DFT results

Ca$_7$V$_3$N$_9$ in No. 11 / DFT-HSE06 / calculated smallest valence-to-conduction band separation at the same k-point 1.23 eV
Nb$_3$Mo$_2$Ru (102) in No. 123 / DFT-r2SCAN / workfunction 4.16 eV